Calculated properties

Compound  Case  Functional  Remark  Result
amorphous indium-gallium oxide (3:1 In:Ga)  O atom (bonded to 2 In and 1 Ga; 3.73 Å from the defect) at an O vacancy (charge +2; the missing O was bonded to 1 In and 2 Ga; nearest metals Ga at 2.0 Å, Ga at 2.1 Å, In at 2.2 Å, Ga at 3.2 Å and In at 3.2 Å)  DFT (r2SCAN)  such values missed their lab check; a learned potential made the glass  C_Q(¹⁷O) 4.42 MHz; quadrupolar asymmetry 0.20
amorphous 5:1:3 indium-gallium-zinc oxide  O atom (bonded to 1 In, 1 Ga and 1 Zn; to 1 In, 1 Ga and 2 Zn without the defect; 2.89 Å from the defect) at an O vacancy (charge +2; the missing O was bonded to 2 In and 2 Zn; nearest metals Zn at 2.3 Å, In at 2.6 Å, Zn at 2.8 Å, In at 2.8 Å and Ga at 3.1 Å)  HSE06 on r2SCAN geometries  such values missed their lab check; a learned potential made the glass; includes a lasting rearrangement of the glass  C_Q(¹⁷O) 4.82 MHz